Calculated properties

According to RPBE//rev-vdW-DF2, the reaction Co(tmeda)Cl* → CoCl* + tmeda* on Co(0001) (tmeda: tetramethylethylenediamine) (remark: this method puts whole depositions too far uphill; a pose with a barely broken bond is lower) has a surface reaction energy ΔE, each adsorbate in its own cell of 0.48 eV.
At the RPBE//rev-vdW-DF2 level, the dissociation of SiOC(CH3)(CHC(CH3)(O))* into acac* and Si* on Pt(111) (acac: acetylacetonate) (remark: not checked against measurements) shows a surface reaction energy ΔE, each adsorbate in its own cell of 0.66 eV.
According to rev-vdW-DF2, the reaction Ru(PhEt)* + O* → Ru* + cyclo[C(CH2CH3)CH(O)CHCHCHCH]* on Ru(10-11) (PhEt: ethylbenzene) (remark: this method puts whole depositions too far uphill) has a surface reaction energy ΔE, each adsorbate in its own cell of 0.85 eV.
At the rev-vdW-DF2 level, the reaction Ni(CH2CHCH2)(CH2CHCH)* → Ni(CH2CHCH2)* + CH2CHCH* on Al-terminated NiAl(100) (remark: this method puts whole depositions too far uphill) shows a surface reaction energy ΔE, each adsorbate in its own cell of -0.40 eV.
At the optB88-vdW//rev-vdW-DF2 level, the reaction Si3H8* → SiH3SiHSiH3* + H* on Si-terminated NbSi2(10-12) precovered with 5.2 I per nm² (1.53 nm² cell) (remark: not checked against measurements; an adsorbed state may be short-lived; the surface itself rearranges; the layer rearranges into a higher form than its reference, and a lower one may exist) shows a surface reaction energy ΔE, each adsorbate in its own cell of -0.42 eV.
According to rev-vdW-DF2//r2SCAN+rVV10, the etch step (*Ge)2(*SiF)GeF → (*Ge)2GeF2 + *Si (F moving from its neighbour; once the site has reacted with 1 F2) on bare p(2×2)-reconstructed Si0.5Ge0.5(100) with buckled dimers (in-plane cell area of 1.22 nm²) (remark: not checked against measurements; one random arrangement of the alloy) has a reaction energy of 2.13 eV and a reaction energy (to the product, at the best site found) of 2.11 eV.
According to r2SCAN+rVV10//rev-vdW-DF2, the dissociation of adsorbed AlH(CH3)2 into adsorbed AlH(CH3) and CH3 on the Al/Rh-terminated RhAl(110) surface bearing 3.0 CH2CHCH2 per nm² (A = 1.01 nm²) (remark: this method puts whole depositions too far uphill) has a surface reaction energy ΔE, each adsorbate in its own cell of 0.10 eV.
According to rev-vdW-DF2, the reaction NiCl* → Ni* + Cl* on Al-terminated Ni2Al3(10-11) (remark: this method puts whole depositions too far uphill) has a surface reaction energy ΔE, each adsorbate in its own cell of 0.13 eV.
According to r2SCAN on r2SCAN+rVV10 geometries, the reaction P-O + HBr → P-Br + H-O of one molecule with one P-O bond in borophosphosilicate glass with three B and two P to 14 Si (modelled as Si28B6P4O75) (at one 1.56 Å bond picked as typical, with the attacked P bonded to 4 O, and the leaving O to 1 P and 1 Si at an angle of 143° to the bond) (remark: the same calculation in r2SCAN+rVV10 missed its lab check on reaction energies; the glass is a bond-switching model; other bonds change too; includes a lasting rearrangement of the glass) has a reaction energy ΔE referenced to the isolated molecule and the bare glass, negative if favorable of 1.41 eV.
At the optB88-vdW//rev-vdW-DF2 level, SiH3F(a) → SiH3(a) + F(a) on Ti5Si3(0001)-Si/Ti (remark: not checked against measurements; the program warned about an electronic state) shows a surface reaction energy ΔE, each adsorbate in its own cell of -1.08 eV.
At the rev-vdW-DF2//r2SCAN+rVV10 level, the reaction O-H* + Sn(hmds)2 → O-Sn(hmds)* + SiMe3(NHSiMe3) (first ligand exchange; hmds = bis(trimethylsilyl)amido) on hydroxylated rutile SnO2(110) with 4.7 terminal and 4.7 bridging OH groups per nm² (surface supercell of 1.29 nm²) (remark: not checked against measurements; other bonds change too; sensitive to the slab's thickness) shows an E_rxn (separated products vs. separated reactants) of -0.77 eV, an energy of reaction from isolated reactants to adsorbed products, before any product desorbs of -1.60 eV and an energy cost of desorbing the gaseous product from the surface of 0.83 eV.
At the rev-vdW-DF2//r2SCAN+rVV10 level, the etch step *ReBr3 + *Br → ReBr4(g) (the Re is an adatom, and takes Br from the terrace) on Re(0001) with its terrace covered by 3.8 Br per nm² (cell area 1.05 nm²) (remark: not checked against measurements; other bonds change too) shows a reaction energy to the adsorbed products, before desorption of 0.01 eV.